DFT results

nickel indium antimonide Ni₂InSb [Pmm2, #25], 4 GPa by DFT (PBEsol) => average DOS within approximately ±0.2 eV of the Fermi level 0.398 states/eV per atom, Fermi velocity averaged over the Fermi surface 5.281 10⁵ m/s
FeCoSi4 [R-3m], +2.4% uniaxial strain along [1-100], other dimensions held by DFT (PBEsol) => average DOS within approximately ±0.2 eV of the Fermi level 0.603 states/eV per atom, σ_uniaxial (tensile > 0) 6.088 GPa
cobalt hafnium zirconium silicide Co₄HfZrSi₄ [Cmmm, #65], sheared by +2.25% between the [001] and [100] axes by DFT (PBE) => average DOS within approximately ±0.2 eV of the Fermi level 0.524 states/eV per atom
lead silicide Pb₃Si₅ [Amm2, #38], sheared by +2.4% between the [001] and [010] axes by DFT (PBEsol) => average DOS within approximately ±0.2 eV of the Fermi level 0.269 states/eV per atom, strain energy 0.809 meV atom⁻¹, σ_shear 0.447 GPa